Formula, Space group, Theory, "Proportion of κL due to wave-like phonon tunnelling at room temperature (Boltzmann equation, r2SCAN) [%]", Average phonon linewidth-to-frequency ratio at room temperature from the Boltzmann transport equation with r2SCAN [%]
LiY3MgAs4, #160, Boltzmann equation in r2SCAN+rVV10, 2.56, 0.67